Simulation summary

| Compound | Functional | Remark | Result |
|---|---|---|---|
| amorphous Ge₂₄Si₁₆Sb₁₅Te₄₅ (at.%) | r2SCAN with HSE06's shift | a learned potential made the glass; this method failed a lab check: Tauc gap, between like materials | computed Tauc gap 0.701 eV |
| amorphous Ge₃₅Sb₆Te₅₉ (at.%) | r2SCAN with HSE06's shift | a learned potential made the glass; this method failed a lab check: Tauc gap, between like materials | computed Tauc gap 0.292 eV |
| amorphous Hf59La30Ba11 oxide | r2SCAN with HSE06's shift | a learned potential made the glass | computed Tauc gap 5.393 eV; refractive index at 633 nm 2.059 |
| amorphous B56Al23Na21 oxide | r2SCAN with HSE06's shift | a learned potential made the glass | computed Tauc gap 6.962 eV; refractive index at 633 nm 1.480 |
| amorphous (B₂O₃)₀.₄₃₂(P₂O₅)₀.₁₇₈(ZrO₂)₀.₃₀₅(Li₂O)₀.₀₈₅ | r2SCAN with HSE06's shift | a learned potential made the glass | computed Tauc gap 6.042 eV; refractive index at 633 nm 1.651 |
| silicon yttrium boron oxide glass (Si<sub>0.56</sub>Y<sub>0.31</sub>B<sub>0.13</sub>O<sub>1.78</sub>) | r2SCAN with HSE06's shift | a learned potential made the glass | computed Tauc gap 6.667 eV; refractive index at 633 nm 1.664 |
| amorphous (SnO₂)₀.₆₅₄(Ga₂O₃)₀.₂₃₅(ZnO)₀.₁₁₁ | r2SCAN with HSE06's shift | a learned potential made the glass | computed Tauc gap 2.370 eV; refractive index at 633 nm 2.037 |
| amorphous Ge₂₇As₁₉Se₅₄ (at.%) | r2SCAN with HSE06's shift | a learned potential made the glass; this method failed a lab check: Tauc gap, between like materials | computed Tauc gap 1.379 eV |
| amorphous Si₂₇As₇Sb₈Se₅₈ (at.%) | r2SCAN with HSE06's shift | a learned potential made the glass; this method failed a lab check: Tauc gap, between like materials | computed Tauc gap 1.993 eV |
| amorphous Hf58Si32Lu10 oxide | r2SCAN with HSE06's shift | a learned potential made the glass | computed Tauc gap 5.700 eV; refractive index at 633 nm 1.882 |
| amorphous (Al₂O₃)₀.₄₂₉(TiO₂)₀.₂₈₆(SrO)₀.₁₈₆(HfO₂)₀.₁ | r2SCAN with HSE06's shift | a learned potential made the glass | computed Tauc gap 4.494 eV; refractive index at 633 nm 1.856 |
| amorphous (ZrO₂)₀.₅₂(GeO₂)₀.₄₈ | r2SCAN with HSE06's shift | a learned potential made the glass | computed Tauc gap 5.312 eV; refractive index at 633 nm 1.950 |
| amorphous Ge36As26Te38 | r2SCAN with HSE06's shift | a learned potential made the glass; this method failed a lab check: Tauc gap, between like materials | computed Tauc gap 0.513 eV |
| amorphous La43Al22Hf18Zr17 oxynitride with 46% N | r2SCAN with HSE06's shift | a learned potential made the glass | computed Tauc gap 3.108 eV; refractive index at 633 nm 2.330 |
| amorphous Si₀.₆₉Mg₀.₂₃B₀.₀₈O₁.₆₀₃N₀.₀₈₄ | r2SCAN with HSE06's shift | a learned potential made the glass | computed Tauc gap 6.265 eV; refractive index at 633 nm 1.543 |
| amorphous Al51La33Ta16 oxide | r2SCAN with HSE06's shift | a learned potential made the glass | computed Tauc gap 5.407 eV; refractive index at 633 nm 1.892 |
| amorphous Ge5S71Se24 | r2SCAN with HSE06's shift | a learned potential made the glass; this method failed a lab check: Tauc gap, between like materials | computed Tauc gap 2.206 eV |
| amorphous Ge48Te34Se18 | r2SCAN with HSE06's shift | a learned potential made the glass; this method failed a lab check: Tauc gap, between like materials | computed Tauc gap 0.492 eV |
| amorphous (TiO₂)₀.₄₂₈(HfO₂)₀.₄₁₆(Al₂O₃)₀.₁₅₆ | r2SCAN with HSE06's shift | a learned potential made the glass | computed Tauc gap 4.173 eV; refractive index at 633 nm 2.107 |
| amorphous (Al₂O₃)₀.₇₃₃(B₂O₃)₀.₁₇₁(SiO₂)₀.₀₉₅ | r2SCAN with HSE06's shift | a learned potential made the glass | computed Tauc gap 5.911 eV; refractive index at 633 nm 1.646 |
| amorphous Al₀.₇Mg₀.₃O₁.₁₇₆N₀.₁₁₆ | r2SCAN with HSE06's shift | a learned potential made the glass | computed Tauc gap 4.652 eV; refractive index at 633 nm 1.707 |
| amorphous Si44Al23B19Ti14 oxide | r2SCAN with HSE06's shift | a learned potential made the glass | computed Tauc gap 4.908 eV; refractive index at 633 nm 1.597 |
| amorphous (HfO₂)₀.₆₅₂(GeO₂)₀.₂₄₃(Ta₂O₅)₀.₁₀₅ | r2SCAN with HSE06's shift | a learned potential made the glass | computed Tauc gap 5.049 eV; refractive index at 633 nm 2.025 |
| amorphous Al31Si16Te53 oxide | r2SCAN with HSE06's shift | a learned potential made the glass | computed Tauc gap 3.894 eV; refractive index at 633 nm 1.904 |
| amorphous (SiO₂)₀.₇₆₅(Y₂O₃)₀.₂₃₅ | r2SCAN with HSE06's shift | a learned potential made the glass | computed Tauc gap 6.443 eV; refractive index at 633 nm 1.689 |
| amorphous Si₁₂Te₈₂Se₆ (at.%) | r2SCAN with HSE06's shift | a learned potential made the glass; this method failed a lab check: Tauc gap, between like materials | computed Tauc gap 0.646 eV |
| amorphous (HfO₂)₀.₈₂₄(Nb₂O₅)₀.₁₇₆ | r2SCAN with HSE06's shift | a learned potential made the glass | computed Tauc gap 4.258 eV; refractive index at 633 nm 2.151 |
| amorphous Si₀.₅₆B₀.₄₄O₀.₆₄₅N₀.₇₅₇ | r2SCAN with HSE06's shift | a learned potential made the glass | computed Tauc gap 4.993 eV; refractive index at 633 nm 1.784 |
| amorphous Si₀.₅₃B₀.₂₅Sr₀.₂₂O₀.₇₉₃N₀.₅₇₄ | r2SCAN with HSE06's shift | a learned potential made the glass | computed Tauc gap 5.233 eV; refractive index at 633 nm 1.733 |
| amorphous Si55B45 oxide | r2SCAN with HSE06's shift | a learned potential made the glass | computed Tauc gap 8.089 eV; refractive index at 633 nm 1.476 |
| amorphous Hf₀.₅₁La₀.₄₉O₁.₄₈₁N₀.₁₈₃ | r2SCAN with HSE06's shift | a learned potential made the glass | computed Tauc gap 4.223 eV; refractive index at 633 nm 2.130 |
| amorphous (B₂O₃)₀.₃₇(MgO)₀.₄₆₆(SiO₂)₀.₁₆₄ | r2SCAN with HSE06's shift | a learned potential made the glass | computed Tauc gap 6.656 eV; refractive index at 633 nm 1.554 |